{"formula": "monoclinic IrSr₂", "sg": "C2/m, monoclinic", "xc": "LDA", "transverse speed of sound in a polycrystal [km/s]": 1.495, "elastic Debye temperature [K]": 162.2}